DFT results

InGaZnO4 (amorphous, low density, 5.53 g/cm³), O atom (bonded to 2 In and 1 Zn; 2.78 Å from the defect) at interstitial H (charge -1; as H on metal; nearest metals In at 2.0 Å, In at 2.0 Å, Zn at 2.4 Å, Zn at 2.9 Å and In at 3.1 Å) / HSE06 on r2SCAN geometries (remark: such values missed their lab check; a learned potential made the glass; usually not the lowest form at this charge) / electric quadrupole coupling constant C_Q of the O-17 nucleus 5.81 MHz